## the gas-phase dissociation SiH2(NEt2)2 → SiH2(NEt2) + NEt2
PBE0-D3(BJ)//ωB97X-D3(BJ) results
remark: not checked against measurements
bond dissociation energy at 0 K: 3.72 eV

## gas-phase dissociation Ru(allyl)Br(CO)3 → RuBr(CO)3 + allyl
r2SCAN-D4//ωB97X-D3(BJ) results
remark: not checked against measurements
bond dissociation energy at 0 K: 2.44 eV

## gas-phase dissociation Hf(OMe)3(SMe) → Hf(OMe)3 + SMe
ωB97M-V//ωB97X-D3(BJ) results
remark: not checked against measurements
bond dissociation energy at 0 K: 3.89 eV

## H atom loss from gaseous SiH2I2 to form SiHI2
r2SCAN-D4//ωB97X-D3(BJ) results
remark: not checked against measurements
bond dissociation energy at 0 K: 3.47 eV

## H atom loss from gaseous Hf(O)H to form HfO
CCSD(T)//ωB97X-D3(BJ) results
remark: not checked against measurements
bond dissociation energy at 0 K: 2.09 eV

## H atom loss from gaseous Al(O)H to form AlO
r2SCAN-D4//ωB97X-D3(BJ) results
remark: not checked against measurements
bond dissociation energy at 0 K: 2.96 eV

## H atom loss from gaseous MoH3 to form MoH2
CCSD(T)//ωB97X-D3(BJ) results
remark: not checked against measurements
bond dissociation energy at 0 K: 2.42 eV

## the gas-phase dissociation SnH3(OH) → SnH2(OH) + H
B2GP-PLYP-D3(BJ)//ωB97X-D3(BJ) results
remark: not checked against measurements
bond dissociation energy at 0 K: 3.07 eV